ordered TlTe$_{0.5}$Se$_{1.5}$ (C2/c) by r²SCAN+rVV10 -> per-atom electron population of the occupied Se(4p) states 4.4, centroid of the occupied Se 4p PDOS (E$_{F}$ = 0) -2.63 eV
KSnO(PO4) (Pna21) by r²SCAN -> per-atom electron population of the occupied K(3p) states 6.0, centroid of the occupied K 3p PDOS (E$_{VBM}$ = 0) -11.19 eV, per-atom electron population of the occupied Sn(5s) states 0.7, centroid of the occupied Sn 5s PDOS (E$_{VBM}$ = 0) -7.09 eV, per-atom electron population of the occupied Sn(5p) states 0.9, centroid of the occupied Sn 5p PDOS (E$_{VBM}$ = 0) -4.59 eV
Cm(CO$_{3}$)F (P$\bar{6}$2m) by r²SCAN -> per-atom electron population of the occupied O(2p) states 4.7, centroid of the occupied O 2p PDOS (E$_{VBM}$ = 0) -3.36 eV, per-atom electron population of the occupied F(2p) states 5.5, centroid of the occupied F 2p PDOS (E$_{VBM}$ = 0) -4.22 eV
Rb2W3O9(TeO3) (P31c) by r²SCAN -> per-atom electron population of the occupied Rb(4p) states 6.0, centroid of the occupied Rb 4p PDOS (E$_{VBM}$ = 0) -8.67 eV, per-atom electron population of the occupied W(5d) states 3.1, centroid of the occupied W 5d PDOS (E$_{VBM}$ = 0) -4.21 eV, per-atom electron population of the occupied Te(5s) states 1.3, centroid of the occupied Te 5s PDOS (E$_{VBM}$ = 0) -7.27 eV
ScZn4Ga2 (Cmmm) by r²SCAN -> per-atom electron population of the occupied Sc(3d) states 2.0, centroid of the occupied Sc 3d PDOS (E$_{F}$ = 0) -1.90 eV, per-atom electron population of the occupied Zn(3d) states 10, centroid of the occupied Zn 3d PDOS (E$_{F}$ = 0) -8.02 eV, per-atom electron population of the occupied Ga(4s) states 1.3, centroid of the occupied Ga 4s PDOS (E$_{F}$ = 0) -7.39 eV
GaZr$_{4}$Ge (P4/mcc) by r²SCAN -> per-atom electron population of the occupied Zr(4d) states 3.0, centroid of the occupied Zr 4d PDOS (E$_{F}$ = 0) -1.22 eV, per-atom electron population of the occupied Ga(4s) states 1.1, centroid of the occupied Ga 4s PDOS (E$_{F}$ = 0) -6.38 eV, per-atom electron population of the occupied Ga(4p) states 2.5, centroid of the occupied Ga 4p PDOS (E$_{F}$ = 0) -2.03 eV
AlRuU (P$\bar{6}$2m) by r²SCAN -> per-atom electron population of the occupied Al(3p) states 1.8, centroid of the occupied Al 3p PDOS (E$_{F}$ = 0) -2.85 eV
AuPd$_{2}$La$_{2}$ (P4/mbm) by r²SCAN -> per-atom electron population of the occupied Au(5d) states 9.7, centroid of the occupied Au 5d PDOS (E$_{F}$ = 0) -4.36 eV
UO$_{2}$(O$_{2}$)·4H$_{2}$O (C2/c) by r²SCAN+rVV10 -> per-atom electron population of the occupied H(1s) states 0.4, centroid of the occupied H 1s PDOS (E$_{VBM}$ = 0) -6.93 eV
PdNiLaSbAs (P4/nmm) by r²SCAN -> per-atom electron population of the occupied La(5d) states 2.2, per-atom electron population of the occupied La(4f) states 0.2, centroid of the occupied La 4f PDOS (E$_{F}$ = 0) -1.92 eV, per-atom electron population of the occupied Ni(3d) states 8.9, centroid of the occupied Ni 3d PDOS (E$_{F}$ = 0) -2.23 eV, per-atom electron population of the occupied Pd(4d) states 9.3
ordered In$_{0.5}$Ga$_{4.5}$Sn (P4/mmm) by r²SCAN -> per-atom electron population of the occupied Ga(4p) states 1.8, centroid of the occupied Ga 4p PDOS (E$_{F}$ = 0) -4.04 eV, per-atom electron population of the occupied Sn(5s) states 1.5, centroid of the occupied Sn 5s PDOS (E$_{F}$ = 0) -6.50 eV, per-atom electron population of the occupied Sn(5p) states 2.2, centroid of the occupied Sn 5p PDOS (E$_{F}$ = 0) -3.23 eV
BaSb2Se4 (Cmcm) by r²SCAN+rVV10 -> per-atom electron population of the occupied Ba(5p) states 6.0, centroid of the occupied Ba 5p PDOS (E$_{VBM}$ = 0) -13.12 eV, per-atom electron population of the occupied Sb(5s) states 1.9, centroid of the occupied Sb 5s PDOS (E$_{VBM}$ = 0) -8.57 eV, per-atom electron population of the occupied Sb(5p) states 2.4, per-atom electron population of the occupied Se(4p) states 4.8